Calculated properties

1. RuCo2Si6 in I4/mmm: PET-OMat-S (machine-learned potential) K0 158 GPa
2. Mo3S4Se2, sheet: PW91 (remark: doubtful) ionisation energy 6.04 eV
3. orthorhombic ordered Sn₀.₂Si₀.₈C in Imm2: DFT-PBEsol heat of formation -0.01 eV/atom
4. hexagonal AgAu₂Sn in P6̄m2: DFT-PBE DOS near EF (about ±0.2 eV) 0.493 states/eV per atom
5. monoclinic ordered PdGe₀.₂₅Si₀.₇₅ in Pm, -2% biaxial strain parallel to (010): DFT-r2SCAN calculated band gap 0.00 eV
6. ZrTaSi2 in Pmm2, on the lattice of TiTaSi2: DFT-PBEsol calculated band gap 0.00 eV
7. hexagonal AlCNbTi in P6̄m2, +0.8% biaxial strain parallel to (0001): DFT-PBEsol cell volume per atom 14.1 Å³/atom
8. cubic CdGdHgPt in F4̄3m, +2.4% axial strain in the [111] direction: DFT-PBE DOS near EF (about ±0.2 eV) 0.612 states/eV per atom, Fermi velocity averaged over the Fermi surface 6.368 10⁵ m/s, spin polarization ratio near the Fermi energy -3.72 %, largest atomic spin magnetic moment 6.968 μB, energy difference ΔE with respect to the unstrained lattice 1.498 meV atom⁻¹, stress along the uniaxial loading direction (positive for tension) 0.859 GPa
9. PdNiGe2 in Pmn21: LAK cell volume per atom 15.6 Å³/atom
10. cubic Ba₂O₆SnTi in Fm3̄m, +2.25% biaxial strain parallel to (110): DFT-PBE static dielectric constant 57.1
11. tetragonal O₅SbTa in I4mm, at 7.5 GPa: DFT-r2SCAN electron effective mass 1.24 m₀
12. rhombohedral NiO₆Ti₂Zn in R3: rigid-ion Morse (force field) (remark: without LO-TO splitting) highest optical phonon frequency at Γ 801 cm^-1